DFT results

According to TM, the (001) orthorhombic PtSi2 surface (No. 58) (12.5 Å thick layer) (remark: doubtful: it includes the strain energy of another functional's geometry) has a surface energy σ of 1.7 J/m^2. According to r²SCAN+rVV10, a (100) slab of monoclinic zirconium(IV) sulfide (ZrS2) (No. 11) (4.8 Å thick layer) has a surface energy σ of 0.3 J/m^2.